Calculated properties

| compound | space group | method | mean atomic volume [Å^3/atom] |
|---|---|---|---|
| cesium calcium chloride (CsCaCl3) | P4/mbm | MS1 | 32.7 |